Simulation summary

Formula  Symmetry  System  Functional  Result
Ir2TaYSb2  Pmn21, no. 31  (110) facet, 12.0 Å thick film  HSE06  theoretical smallest direct gap 0.516 eV
AuCuNi3Sn2  Cm  (010) surface, 5.9 Å film  PBEsol  surface energy 1.3 J/m2
Al3Cu2Ru  P4/mmm, no. 123  (101) facet, 14.2 Å thick film  PBEsol  theoretical band gap 0.0 eV
Mo2Ta4Zr2SiGe3  C2, no. 5  -  r2SCAN  mean distance from Si to its 10 nearest neighbours 2.643 Å; mean distance from Ge to its 10 nearest neighbours 2.674 Å